DFT results

Task: estimate the rev-vdW-DF2 result for the band of the antisymmetric Ru-C stretch of CH bonded to two C and Ru (mixed with the skeletal bend at CH bonded to two C and Ru; one mode per cell) at the reacting site before the step O-Ru(C5H5)* + HCOOH → O-Ru(O2CH)* + CpH (earlier: RuCp2 binds at O-H and loses Cp as CpH) on OH-terminated α-cristobalite SiO2(101) with 4.9 single Si-OH groups per nm² (1.6 nm² cell).
Answer: average length of the stretching bonds 2.096 Å